compound & case & functional & remark & result \\
\hline
clean Ru(0001) & ordered monolayer of the alkyne C14H26 (R-C≡CH → RCC* + ½ H2, R = dodecyl), 4.54 molecules per square nanometre, with 2 in the computational cell & rev-vdW-DF2 & not checked against measurements & monolayer formation energy per molecule from the uncoated substrate and the vapor (negative values favorable) -3.43 eV; ΔE$_{rxn}$ per unit area (vs uncoated surface + gas, negative if exothermic) -15.6 eV/nm²; work function Φ of the uncoated substrate 5.34 eV \\
bare W(110) & reaction 2 SiC4H11O3* → SiC4H10O3* + C4H10 + SiH2O3* at a full inhibitor layer of butyltrihydroxysilane (bound by Si(nBu)(OH)3 → SiC4H11O3* + ½ H2; 5.4 per nm²), 1.48 nm² cell & RPBE//r2SCAN+rVV10 & r2SCAN+rVV10 missed its lab check on layers' densities and losses; other bonds change too & activation energy 2.06 eV \\
clean Mo(110) & reaction Mo(CO)6 → Mo(CO)5* + CO* at a full inhibitor layer of bis(dimethylamino)dimethylsilane (bound by SiMe2(NMe2)2 → SiC6H17N2* + ½ H2; 2.0 per nm²), lateral cell area: 1.54 nm² & optB88-vdW//r2SCAN+rVV10 & not checked against measurements; the inhibitors move aside, over an unknown barrier & reaction energy from the separated reactants to the adsorbed products -2.61 eV \\
amorphous phase of InGaZnO$_{4}$ (3 K/ps quench) & Zn atom (bonded to 4 O; 3.87 Å from the defect) at an O vacancy (charge 0; the missing O was bonded to 1 Ga and 3 Zn; nearest metals Ga at 1.6 Å, Zn at 1.8 Å, Zn at 1.8 Å, Zn at 3.1 Å and Ga at 3.4 Å) & HSE06 on r2SCAN geometries & such values missed their lab check; a learned potential made the glass & nuclear quadrupole coupling constant C_Q of ⁶⁷Zn 10.9 MHz \\